DFT results

According to r²SCAN-D4//PBE0-D3(BJ), gaseous ReF4 has an energy of the broken-symmetry doublet relative to the quartet of 15.0 kJ/mol.